{"formula": "tetragonal V4MoRh5", "sg": "#123", "case": "Ti(V) defect (site 1 of 2), 25% Ti substitution", "xc": "PBEsol", "density of states within about 0.4 eV of the Fermi energy [states/eV per atom]": 1.025}
{"formula": "tetragonal Pt2CuAl", "sg": "#123", "case": "Sc(Pt) defect, substitution level 1/16", "xc": "HSE06", "density of states within about 0.4 eV of the Fermi energy [states/eV per atom]": 0.221}
{"formula": "tetragonal W2FeB2", "sg": "#127", "case": "Ni(Fe) defect, substitution level 1/6", "xc": "r²SCAN", "density of states within about 0.4 eV of the Fermi energy [states/eV per atom]": 0.406, "near-EF spin polarization [%]": -4.51, "total spin magnetic moment of the cell [μ_B]": 10.62, "highest spin magnetic moment among all atomic sites [μ_B]": 2.102}
{"formula": "YAgIn5", "sg": "P4/mmm", "case": "Cd substituting for In (12-fold site), 1 in 20", "xc": "SCAN+rVV10", "density of states within about 0.4 eV of the Fermi energy [states/eV per atom]": 0.378}
{"formula": "Ti3Rh6FeCo2", "sg": "C2/m", "xc": "LDA", "remark": "not the ground state", "density of states within about 0.4 eV of the Fermi energy [states/eV per atom]": 1.092, "near-EF spin polarization [%]": -9.99, "highest spin magnetic moment among all atomic sites [μ_B]": 1.925}
{"formula": "triclinic ordered Ta0.5Nb0.5As0.5P0.5", "sg": "#1", "case": "neutral P(As) defect (next to 2 Nb and 4 Ta), supercell size: 24 atoms", "xc": "r²SCAN", "density of states within about 0.4 eV of the Fermi energy [states/eV per atom]": 0.198}
{"formula": "orthorhombic Y4AsSe3", "sg": "#65", "case": "I(Se) defect (site 1 of 2), substitution level 1/12", "xc": "HSE06", "density of states within about 0.4 eV of the Fermi energy [states/eV per atom]": 0.366}
{"formula": "cubic TiTaW2", "sg": "#216", "xc": "HISS", "density of states within about 0.4 eV of the Fermi energy [states/eV per atom]": 0.821}
{"formula": "triclinic Hf2TaS5Te", "sg": "#1", "case": "Se(S) defect (site 2 of 5), substitution level 1/20", "xc": "HSE06+D3(BJ)", "remark": "doubtful: the cells may differ in a second way, such as a distortion that only some of them made, so their differences needn't come from the stated change", "density of states within about 0.4 eV of the Fermi energy [states/eV per atom]": 0.189}
{"formula": "Cu3AsS4", "sg": "P-43m", "case": "Mg substituting for As, 1 in 4", "xc": "r²SCAN", "density of states within about 0.4 eV of the Fermi energy [states/eV per atom]": 0.458}
{"formula": "tetragonal RuCu3Zn4", "sg": "#123", "case": "neutral Ru(Zn) defect, supercell size: 32 atoms", "xc": "r2SCAN+SOC", "density of states within about 0.4 eV of the Fermi energy [states/eV per atom]": 0.395}
{"formula": "trigonal Sc3Ru2In3", "sg": "#157", "case": "neutral In(i) defect, supercell size: 24 atoms", "xc": "r²SCAN", "density of states within about 0.4 eV of the Fermi energy [states/eV per atom]": 0.649}
{"formula": "monoclinic Pd7InSb2As2", "sg": "#12", "xc": "PBEsol", "density of states within about 0.4 eV of the Fermi energy [states/eV per atom]": 0.344}
{"formula": "Cu3Au-type PtCu3", "case": "Ca(Cu) defect, substitution level 1/24", "xc": "r2SCAN+SOC", "density of states within about 0.4 eV of the Fermi energy [states/eV per atom]": 0.371}
{"formula": "orthorhombic La2RhPtZn4", "sg": "#38", "case": "neutral V(Pt) defect, supercell size: 32 atoms", "xc": "r²SCAN", "density of states within about 0.4 eV of the Fermi energy [states/eV per atom]": 0.454}
{"formula": "CuAl3", "sg": "P-3m1", "xc": "BEEF-vdW", "density of states within about 0.4 eV of the Fermi energy [states/eV per atom]": 0.359}